Computed values

r2SCAN ΔSCF run on TiN(001)/a-Al2O3/TiN(001) stack with 5.2 extra O atoms per nm², O atom (bonded to 2 Al at 1.78 to 1.80 Å and 1 Ti at 2.03 Å; 3.0 Å from the defect's centre; 2.1 Å into the amorphous Al2O3 from the electrode's outer plane) at an N vacancy (in the electrode's outer plane) in a stack (remark: atoms' shifts narrowly missed their lab check; one small model of the interface; the stack has a lower, rebuilt form; includes a wider rearrangement of the stack; atoms move off their sites; the oxide's binding energies are probably too high) finished: O 1s XPS peak position in binding energy (E_F = 0, calibrated to one measured peak) = 531.15 eV
harmonic transition-state theory on rev-vdW-DF2 run on loss of one B atom from adsorbed BBB to the Ru(0001) surface, leaving B2* and B* (remark: this method missed its lab check on barriers) finished: base-10 logarithm of the forward reaction rate constant in s⁻¹ at 200 °C = 4.5, base-10 logarithm of the forward reaction rate constant in s⁻¹ at 300 °C = 6.1, base-10 logarithm of the forward reaction rate constant in s⁻¹ at 400 °C = 7.1, 300 °C reverse rate constant per site at unit coverages, log10(k/s⁻¹) = 9.2
r²SCAN run on a-InGaZnO (In:Ga:Zn = 1:3:2), In atom (bonded to 6 O; 2.32 Å from the defect) at an O vacancy (charge +2; the missing O was bonded to 1 In and 3 Ga; nearest metals Ga at 2.2 Å, In at 2.3 Å, Ga at 2.5 Å, Ga at 2.6 Å and Ga at 3.0 Å) (remark: such values missed their lab check, which had only other elements; a learned potential made the glass) finished: C_Q(¹¹⁵In) = -79 MHz, EFG asymmetry parameter η = 0.58
r²SCAN run on an interstitial O2 molecule in amorphous In-Ga-Zn oxide (In:Ga:Zn = 1:3:6), charge 0, as a triplet O2 molecule, with O bonded to no metal, and O bonded to no metal (remark: a learned potential made the glass) finished: oxygen–oxygen bond length = 1.206 Å, maximum harmonic wavenumber ν̃_max of the defect atoms, host held fixed = 1589 1/cm, average net Bader charge on that O = -0.04 e